First-principles data

r²SCAN predicts that a Ga atom (bonded to 4 O; 3.23 Å from the defect) at interstitial H (charge -1; as a hydroxyl; nearest metals Zn at 2.4 Å, In at 2.6 Å, In at 3.0 Å, Ga at 3.2 Å and Ga at 3.2 Å) in low-density non-crystalline InGaZnO$_{4}$ (mass density 5.24 g/cm³) (remark: such values missed their lab check; a learned potential made the glass; metals trap two of the electrons, and in HSE06 such forms are almost never as stable as charge +1; includes a lasting rearrangement of the glass) has a quadrupole coupling C_Q of ⁷¹Ga of -21.5 MHz and a field-gradient asymmetry η of 0.76.